DFT results

ZnMoF6 (space group C2/m) / HSE06+SOC / calculated electronic band gap 2.24 eV
(11-20)-oriented Mo2Ru3Ni surface (space group P3m1), film thickness 4.1 Å / r2SCAN+rVV10 / calculated electronic band gap 0.00 eV